Simulation summary

compound & space group & system & method & remark & result \\
\hline
orthorhombic Mo2 Nb1 S8 W1 & Pmm2 & biaxially strained by -3% in the (010) plane, cell otherwise fixed & PBE+D3(BJ) & - & density of states within about 0.4 eV of the Fermi level 0.242 states/eV per atom; energy relative to the unstrained cell 29.50 meV/atom; mean in-plane stress, positive in tension -9.457 GPa \\
TaNbN2 & Cm & - & WC & - & formation energy -1.5 eV per atom \\
orthorhombic Ni1 Si6 Ti2 & Immm & - & PBEsol & - & volume 15 Å³ per atom \\
tetragonal In1 N4 Sc2 Y1 & I$\bar{4}$m2 & uniaxial [001] strain of -3% & PBEsol & - & energy relative to the unstrained cell 11.47 meV/atom; uniaxial stress, positive in tension -10.24 GPa \\
hexagonal Mg1 Na1 P1 & P6$_3$mc & (0001) in-plane biaxial strain of +1.5% & PET-MAD-S 1.6 (machine-learned potential) & - & energy relative to the unstrained cell 4.273 meV/atom; mean in-plane stress, positive in tension 1.775 GPa \\
tetragonal Al1 La1 N3 Sc1 & I4mm & lattice parameters set to YScAlN$_3$ values & PBE & - & mean distance to the nearest neighbour 1.965 Å; mean distance from the La site to its 6 nearest neighbours 2.384 Å \\
tetragonal Bi2 O2 Te1 & I4/mmm & - & PBEsol & - & formation energy -1.0 eV per atom \\
ZrTiSe4 & P21/m & - & PBEsol & - & computed smallest direct gap 0.190 eV \\
orthorhombic Co1 Fe2 & Fmmm & (010) in-plane biaxial strain of +1.5% & PBEsol & doubtful & density of states within about 0.2 eV of the Fermi level 0.772 states/eV per atom \\
In2AlPSb2 & I-4m2 & - & optB88-vdW & - & shear modulus (Hill average) 24.53 GPa; Young's modulus (Hill average) 62.54 GPa; elastic constant C11 83.20 GPa; elastic constant C12 21.11 GPa; elastic constant C13 34.61 GPa; elastic constant C33 69.08 GPa \\
trigonal Au1 Ga1 Sb2 Se5 & P3m1 & - & PW91 & - & computed band gap 0.0 eV \\
orthorhombic Hf1 S4 Zr1 & Pmmn & - & PBE0@PBE & - & computed band gap 2.5 eV \\